Simulation summary

With PBEsol, we obtain for ThRb2Br2I4 [C2/m] a formation enthalpy of -1.7 eV per atom. Calculations on LaTiRh2Zn [I-4m2] with PBEsol yield a formation enthalpy of -0.6 eV per atom.